Computed values

r2SCAN+rVV10 run on a shorted capacitor of polar (Pca21) Hf0.5Zr0.5O2 (111) between Ru(0001) electrodes, 6 cation planes thick, ordered alloy, hcp Ru strained to fit the film, abrupt single-domain model, polarization counted from cubic fluorite, with 1/2 O removed for each outermost cation at its top interface, polarized toward the top interface, at the interface that the polarization points toward (remark: not checked against measurements) finished: distance from the film's outermost cations to the electrode's first plane = 2.46 Å, buckling of the electrode's first plane = 0.13 Å, Bader charge of the nearer half of the electrode = -3.87 e/nm², mean Bader charge of the film's outermost O = -1.28 e, greatest height of the film's O beyond its outermost cations = 0.39 Å
r2SCAN+rVV10 run on (0001)-oriented wurtzite AlN between shorted (110)-oriented platinum electrodes, 8 cation planes thick, fcc Pt strained to fit the film, abrupt single-domain model, at the interface that the polarization points toward (remark: not checked against measurements; an electrode reconstructed) finished: distance from the film's outermost cations to the electrode's first plane = 2.38 Å, buckling of the electrode's first plane = 0.14 Å, Bader charge of the nearer half of the electrode = -6.54 e/nm², mean Bader charge of the film's outermost N = -2.37 e, greatest height of the film's N beyond its outermost cations = -0.54 Å
r2SCAN+rVV10 run on short-circuited NiAl(110)/wurtzite GaN(0001)/NiAl(110) capacitor, 8 cation planes thick, CsCl-type NiAl strained to fit the film, abrupt single-domain model, at the interface that the polarization points away from (remark: not checked against measurements) finished: distance from the film's outermost cations to the electrode's first plane = 2.64 Å, buckling of the electrode's first plane = 0.39 Å, Bader charge of the nearer half of the electrode = 6.25 e/nm², mean Bader charge of the film's outermost N = -1.70 e, greatest height of the film's N beyond its outermost cations = 0.73 Å
r2SCAN+rVV10 run on short-circuited SrIrO3/BaTiO3/SrIrO3 (001) capacitor with a tetragonal P4mm film and IrO2-terminated electrodes, 17 cation planes thick, ending in BaO, cubic perovskite SrIrO3 strained to fit the film, abrupt single-domain model, at the interface that the polarization points toward (remark: not checked against measurements) finished: distance from the film's outermost cations to the electrode's first plane = 2.04 Å, buckling of the electrode's first plane = 0.23 Å, Bader charge of the nearer half of the electrode = -1.70 e/nm², mean Bader charge of the film's outermost O = -1.18 e, greatest height of the film's O beyond its outermost cations = -0.14 Å
r2SCAN+rVV10 run on orthorhombic (Pca2_1) Hf0.5Zr0.5O2(001) ferroelectric capacitor with Mo(110) electrodes at zero bias, 8 cation planes thick, ordered alloy, bcc Mo strained to fit the film, abrupt single-domain model, polarization counted from cubic fluorite, with 1/2 H added for each outermost cation at its top interface, polarized toward the top interface, at the interface that the polarization points toward (remark: not checked against measurements) finished: distance from the film's outermost cations to the electrode's first plane = 2.61 Å, buckling of the electrode's first plane = 0.33 Å, Bader charge of the nearer half of the electrode = 1.31 e/nm², mean Bader charge of the film's outermost H = -0.51 e, mean Bader charge of the film's outermost O = -1.26 e, greatest height of the film's H beyond its outermost cations = 1.38 Å
r2SCAN+rVV10 run on a shorted capacitor of polar (Pca21) ZrO2 (001) between C-ended TaC(111) electrodes, 8 cation planes thick, rock-salt TaC strained to fit the film, abrupt single-domain model, polarization counted from cubic fluorite, at the interface that the polarization points toward (remark: not checked against measurements; an electrode reconstructed; the film reconstructed here) finished: distance from the film's outermost cations to the electrode's first plane = 1.92 Å, buckling of the electrode's first plane = 0.22 Å, Bader charge of the nearer half of the electrode = -2.10 e/nm², mean Bader charge of the film's outermost O = -1.26 e, greatest height of the film's O beyond its outermost cations = 0.69 Å
r2SCAN+rVV10 run on zero-bias (short-circuit) capacitor with W(110) contacts on both faces of a P42/nmc Hf0.5Zr0.5O2(100) layer, 8 cation planes thick, ordered alloy, clamped to the polar phase's lattice, pseudocubic indices, fourfold axis in the plane along the polar phase's long axis, bcc W strained to fit the film, abrupt single-domain model, at the wider of its two interfaces (remark: not checked against measurements) finished: distance from the film's outermost cations to the electrode's first plane = 2.67 Å, buckling of the electrode's first plane = 0.23 Å, Bader charge of the nearer half of the electrode = 2.06 e/nm², mean Bader charge of the film's outermost O = -1.27 e, greatest height of the film's O beyond its outermost cations = 1.20 Å
r2SCAN+rVV10 run on orthorhombic (Pca2_1) Hf0.5Zr0.5O2(111) ferroelectric capacitor with W-terminated WN(0001) electrodes at zero bias, 6 cation planes thick, ordered alloy, NiAs-type WN strained to fit the film, abrupt single-domain model, polarization counted from cubic fluorite, at the interface that the polarization points toward (remark: not checked against measurements) finished: distance from the film's outermost cations to the electrode's first plane = 2.79 Å, buckling of the electrode's first plane = 0.17 Å, Bader charge of the nearer half of the electrode = 0.12 e/nm², mean Bader charge of the film's outermost O = -1.30 e, greatest height of the film's O beyond its outermost cations = 1.20 Å
r2SCAN+rVV10 run on a shorted capacitor of wurtzite Al0.75Sc0.25N (0001) between Ta-ended TaC(111) electrodes, 8 cation planes thick, ordered alloy with zigzag chains of the rarer cation, rock-salt TaC strained to fit the film, abrupt single-domain model, at the interface that the polarization points away from (remark: not checked against measurements) finished: distance from the film's outermost cations to the electrode's first plane = 2.62 Å, buckling of the electrode's first plane = 0.02 Å, Bader charge of the nearer half of the electrode = 3.80 e/nm², mean Bader charge of the film's outermost N = -2.13 e, greatest height of the film's N beyond its outermost cations = 0.54 Å
r2SCAN+rVV10 run on orthorhombic (Pca2_1) Hf0.5Zr0.5O2(001) ferroelectric capacitor with Al(110) electrodes at zero bias, 8 cation planes thick, ordered alloy, fcc Al strained to fit the film, abrupt single-domain model, polarization counted from cubic fluorite, at the interface that the polarization points toward (remark: not checked against measurements; the electrode is strained by up to 6.9%; an electrode reconstructed) finished: distance from the film's outermost cations to the electrode's first plane = 2.15 Å, buckling of the electrode's first plane = 1.33 Å, Bader charge of the nearer half of the electrode = 2.76 e/nm², mean Bader charge of the film's outermost O = -1.52 e, greatest height of the film's O beyond its outermost cations = 1.32 Å
r2SCAN+rVV10 run on orthorhombic (Pca2_1) ZrO2(001) ferroelectric capacitor with Mo(110) electrodes at zero bias, 8 cation planes thick, bcc Mo strained to fit the film, abrupt single-domain model, polarization counted from cubic fluorite, at the interface that the polarization points toward (remark: not checked against measurements; the film reconstructed here) finished: distance from the film's outermost cations to the electrode's first plane = 2.55 Å, buckling of the electrode's first plane = 0.38 Å, Bader charge of the nearer half of the electrode = 0.49 e/nm², mean Bader charge of the film's outermost O = -1.26 e, greatest height of the film's O beyond its outermost cations = 1.24 Å
r2SCAN+rVV10 run on (0001)-oriented wurtzite Al0.67Sc0.33N between shorted (110)-oriented molybdenum electrodes, 8 cation planes thick, ordered alloy with zigzag chains of the rarer cation, bcc Mo strained to fit the film, abrupt single-domain model, with 2/3 N added for each outermost cation at its top interface, polarized toward the top interface, at the interface that the polarization points toward (remark: not checked against measurements) finished: distance from the film's outermost cations to the electrode's first plane = 3.09 Å, buckling of the electrode's first plane = 0.44 Å, Bader charge of the nearer half of the electrode = 5.57 e/nm², mean Bader charge of the film's outermost N = -1.92 e, greatest height of the film's N beyond its outermost cations = 1.84 Å
r2SCAN+rVV10 run on tetragonal KNbO3(001) thin film (space group P4mm) with silver (001) top and bottom electrodes shorted together, 17 cation planes thick, ending in NbO2, fcc Ag strained to fit the film, abrupt single-domain model, polarity named as it started, at the interface that the polarization points away from (remark: not checked against measurements; the film lost most of its polarization as it relaxed) finished: distance from the film's outermost cations to the electrode's first plane = 2.72 Å, buckling of the electrode's first plane = 0.00 Å, Bader charge of the nearer half of the electrode = 0.64 e/nm², mean Bader charge of the film's outermost O = -1.22 e, greatest height of the film's O beyond its outermost cations = 0.24 Å
r2SCAN+rVV10 run on short-circuited Rh(111)/ZrO2(111)/Rh(111) capacitor with the film in the ferroelectric Pca2_1 phase, 6 cation planes thick, fcc Rh strained to fit the film, abrupt single-domain model, polarization counted from cubic fluorite, at the interface that the polarization points toward (remark: not checked against measurements) finished: distance from the film's outermost cations to the electrode's first plane = 2.74 Å, buckling of the electrode's first plane = 0.17 Å, Bader charge of the nearer half of the electrode = -1.13 e/nm², mean Bader charge of the film's outermost O = -1.25 e, greatest height of the film's O beyond its outermost cations = 0.78 Å
r2SCAN+rVV10 run on wurtzite GaN(0001) film sandwiched between Si-terminated CoSi2(111) electrodes under short-circuit conditions, 8 cation planes thick, fluorite-type CoSi2 strained to fit the film, abrupt single-domain model, at the interface that the polarization points away from (remark: not checked against measurements; an electrode reconstructed) finished: distance from the film's outermost cations to the electrode's first plane = 2.42 Å, buckling of the electrode's first plane = 0.01 Å, Bader charge of the nearer half of the electrode = 6.36 e/nm², mean Bader charge of the film's outermost N = -1.73 e, greatest height of the film's N beyond its outermost cations = 0.70 Å
r2SCAN+rVV10 run on orthorhombic (Pca2_1) ZrO2(111) ferroelectric capacitor with Ti(0001) electrodes at zero bias, 6 cation planes thick, hcp Ti strained to fit the film, single domain, polarization counted from cubic fluorite, at the interface that the polarization points toward (remark: not checked against measurements; the electrode is strained by up to 7.4%; an electrode reconstructed; an interface reacted) finished: distance from the film's outermost cations to the electrode's first plane = 2.65 Å, buckling of the electrode's first plane = 1.22 Å, Bader charge of the nearer half of the electrode = 4.90 e/nm², mean Bader charge of the film's outermost O = -1.41 e, greatest height of the film's O beyond its outermost cations = 2.65 Å
r2SCAN+rVV10 run on shorted capacitor of monoclinic (P21/c) HfO2 (001) between Ti-ended TiN(111) electrodes, 8 cation planes thick, clamped to the polar phase's lattice, twofold axis a along the polar phase's long axis, rock-salt TiN strained to fit the film, abrupt single-domain model, at the narrower of its two interfaces (remark: not checked against measurements) finished: distance from the film's outermost cations to the electrode's first plane = 2.63 Å, buckling of the electrode's first plane = 0.31 Å, Bader charge of the nearer half of the electrode = 5.35 e/nm², mean Bader charge of the film's outermost O = -1.38 e, greatest height of the film's O beyond its outermost cations = 1.31 Å
r2SCAN+rVV10 run on tetragonal PbTiO3(001) thin film (space group P4mm) with platinum (001) top and bottom electrodes shorted together, 17 cation planes thick, ending in PbO, fcc Pt strained to fit the film, abrupt single-domain model, at the interface that the polarization points toward (remark: not checked against measurements) finished: distance from the film's outermost cations to the electrode's first plane = 2.69 Å, buckling of the electrode's first plane = 0.06 Å, Bader charge of the nearer half of the electrode = -2.10 e/nm², mean Bader charge of the film's outermost O = -1.16 e, greatest height of the film's O beyond its outermost cations = -0.47 Å
r2SCAN+rVV10 run on (0001)-oriented wurtzite AlN between shorted (110)-oriented nickel electrodes, 8 cation planes thick, fcc Ni strained to fit the film, abrupt single-domain model, at the interface that the polarization points toward (remark: not checked against measurements) finished: distance from the film's outermost cations to the electrode's first plane = 2.05 Å, buckling of the electrode's first plane = 0.28 Å, Bader charge of the nearer half of the electrode = -5.66 e/nm², mean magnetic moment in the electrode's first plane = 0.52 μB, mean Bader charge of the film's outermost N = -2.36 e, greatest height of the film's N beyond its outermost cations = -0.49 Å
r2SCAN+rVV10 run on orthorhombic (Pca2_1) HfO2(111) ferroelectric capacitor with Ru(0001) electrodes at zero bias, 4 cation planes thick, hcp Ru strained to fit the film, abrupt single-domain model, polarization counted from cubic fluorite, at the interface that the polarization points away from (remark: not checked against measurements) finished: distance from the film's outermost cations to the electrode's first plane = 2.91 Å, buckling of the electrode's first plane = 0.14 Å, Bader charge of the nearer half of the electrode = 1.32 e/nm², mean Bader charge of the film's outermost O = -1.24 e, greatest height of the film's O beyond its outermost cations = 0.99 Å
r2SCAN+rVV10 run on a shorted capacitor of polar (Pca21) Hf0.5Zr0.5O2 (111) between Pt(111) electrodes, 6 cation planes thick, ordered alloy, fcc Pt strained to fit the film, abrupt single-domain model, polarization counted from cubic fluorite, at the interface that the polarization points away from (remark: not checked against measurements; an electrode reconstructed) finished: distance from the film's outermost cations to the electrode's first plane = 3.01 Å, buckling of the electrode's first plane = 0.18 Å, Bader charge of the nearer half of the electrode = 0.43 e/nm², mean Bader charge of the film's outermost O = -1.20 e, greatest height of the film's O beyond its outermost cations = 1.09 Å
r2SCAN+rVV10 run on (0001)-oriented wurtzite Al0.67Sc0.33N between shorted (111)-oriented platinum electrodes, 8 cation planes thick, ordered alloy with zigzag chains of the rarer cation, fcc Pt strained to fit the film, abrupt single-domain model, with 1/3 H added for each outermost cation at its top interface, polarized toward the top interface, at the interface that the polarization points away from (remark: not checked against measurements) finished: distance from the film's outermost cations to the electrode's first plane = 2.57 Å, buckling of the electrode's first plane = 0.39 Å, Bader charge of the nearer half of the electrode = 0.66 e/nm², mean Bader charge of the film's outermost N = -1.82 e, greatest height of the film's N beyond its outermost cations = 0.50 Å
r2SCAN+rVV10 run on orthorhombic (Pca2_1) Hf0.5Zr0.5O2(001) ferroelectric capacitor with O-terminated RuO2(100) electrodes at zero bias, 8 cation planes thick, ordered alloy, rutile RuO2 strained to fit the film, abrupt single-domain model, polarization counted from cubic fluorite, at the interface that the polarization points away from (remark: not checked against measurements; the film became distorted at an interface; the film reconstructed here) finished: distance from the film's outermost cations to the electrode's first plane = 1.69 Å, buckling of the electrode's first plane = 0.37 Å, Bader charge of the nearer half of the electrode = -0.86 e/nm², mean Bader charge of the film's outermost O = -1.06 e, greatest height of the film's O beyond its outermost cations = 1.50 Å
r2SCAN+rVV10 run on tetragonal PbTiO3(001) thin film (space group P4mm) with palladium (001) top and bottom electrodes shorted together, 17 cation planes thick, ending in TiO2, fcc Pd strained to fit the film, abrupt single-domain model, at the interface that the polarization points away from (remark: not checked against measurements) finished: distance from the film's outermost cations to the electrode's first plane = 2.34 Å, buckling of the electrode's first plane = 0.00 Å, Bader charge of the nearer half of the electrode = 1.60 e/nm², mean Bader charge of the film's outermost O = -1.13 e, greatest height of the film's O beyond its outermost cations = 0.27 Å
r2SCAN+rVV10 run on short-circuited TiB2(0001)/Al0.67Sc0.33N(0001)/TiB2(0001) capacitor with a wurtzite film and Ti-terminated electrodes, 8 cation planes thick, ordered alloy with zigzag chains of the rarer cation, AlB2-type TiB2 strained to fit the film, abrupt single-domain model, at the interface that the polarization points toward (remark: not checked against measurements; the electrode is strained by up to 6.8%) finished: distance from the film's outermost cations to the electrode's first plane = 2.66 Å, buckling of the electrode's first plane = 0.21 Å, Bader charge of the nearer half of the electrode = 0.64 e/nm², mean Bader charge of the film's outermost N = -2.23 e, greatest height of the film's N beyond its outermost cations = -0.52 Å
r2SCAN+rVV10 run on a shorted capacitor of wurtzite AlN (0001) between Ru(0001) electrodes, 12 cation planes thick, hcp Ru strained to fit the film, abrupt single-domain model, at the interface that the polarization points away from (remark: not checked against measurements) finished: distance from the film's outermost cations to the electrode's first plane = 2.65 Å, buckling of the electrode's first plane = 0.05 Å, Bader charge of the nearer half of the electrode = 2.92 e/nm², mean Bader charge of the film's outermost N = -2.08 e, greatest height of the film's N beyond its outermost cations = 0.60 Å
r2SCAN+rVV10 run on wurtzite GaN(0001) film sandwiched between O-terminated IrO2(101) electrodes under short-circuit conditions, 8 cation planes thick, rutile IrO2 strained to fit the film, single domain, at the interface that the polarization points toward (remark: not checked against measurements; the electrode is strained by up to 5.6%; an interface reacted) finished: distance from the film's outermost cations to the electrode's first plane = 1.72 Å, buckling of the electrode's first plane = 0.11 Å, Bader charge of the nearer half of the electrode = -4.33 e/nm², mean Bader charge of the film's outermost N = -1.59 e, greatest height of the film's N beyond its outermost cations = -0.50 Å
r2SCAN+rVV10 run on monoclinic P21/c HfO2 (001) film sandwiched between short-circuited Mo(110) electrodes, 8 cation planes thick, clamped to the polar phase's lattice, twofold axis a along the polar phase's long axis, bcc Mo strained to fit the film, abrupt single-domain model, at the wider of its two interfaces (remark: not checked against measurements) finished: distance from the film's outermost cations to the electrode's first plane = 2.77 Å, buckling of the electrode's first plane = 0.30 Å, Bader charge of the nearer half of the electrode = 1.43 e/nm², mean Bader charge of the film's outermost O = -1.27 e, greatest height of the film's O beyond its outermost cations = 1.25 Å
r2SCAN+rVV10 run on short-circuited LaNiO3/BaTiO3/LaNiO3 (001) capacitor with a tetragonal P4mm film and LaO-terminated electrodes, 17 cation planes thick, ending in TiO2, cubic perovskite LaNiO3 strained to fit the film, abrupt single-domain model, at the interface that the polarization points away from (remark: not checked against measurements) finished: distance from the film's outermost cations to the electrode's first plane = 1.97 Å, buckling of the electrode's first plane = 0.14 Å, Bader charge of the nearer half of the electrode = 1.54 e/nm², mean Bader charge of the film's outermost O = -1.31 e, greatest height of the film's O beyond its outermost cations = 0.10 Å
r2SCAN+rVV10 run on ferroelectric orthorhombic (Pca2_1) Hf0.5Zr0.5O2(001) sandwiched between short-circuited Si-terminated CoSi2(001) electrodes, 8 cation planes thick, ordered alloy, fluorite-type CoSi2 strained to fit the film, abrupt single-domain model, polarization counted from cubic fluorite, with 1 O removed for each outermost cation at its top interface, polarized away from the top interface, at the interface that the polarization points away from (remark: not checked against measurements; the electrode is strained by up to 5.1%) finished: distance from the film's outermost cations to the electrode's first plane = 2.32 Å, buckling of the electrode's first plane = 0.09 Å, Bader charge of the nearer half of the electrode = -4.83 e/nm²
r2SCAN+rVV10 run on short-circuited RuAl(110)/wurtzite AlN(0001)/RuAl(110) capacitor, 8 cation planes thick, CsCl-type RuAl strained to fit the film, abrupt single-domain model, at the interface that the polarization points away from (remark: not checked against measurements; the electrode is strained by up to 6.2%; an electrode reconstructed) finished: distance from the film's outermost cations to the electrode's first plane = 2.52 Å, buckling of the electrode's first plane = 0.31 Å, Bader charge of the nearer half of the electrode = 5.30 e/nm², mean Bader charge of the film's outermost N = -2.24 e, greatest height of the film's N beyond its outermost cations = 0.71 Å
r2SCAN+rVV10 run on tetragonal PbTiO3(001) thin film (space group P4mm) with silver (001) top and bottom electrodes shorted together, 17 cation planes thick, ending in PbO, fcc Ag strained to fit the film, abrupt single-domain model, at the interface that the polarization points away from (remark: not checked against measurements; the electrode is strained by up to 5.0%) finished: distance from the film's outermost cations to the electrode's first plane = 2.69 Å, buckling of the electrode's first plane = 0.36 Å, Bader charge of the nearer half of the electrode = 1.54 e/nm², mean Bader charge of the film's outermost O = -1.22 e, greatest height of the film's O beyond its outermost cations = 0.32 Å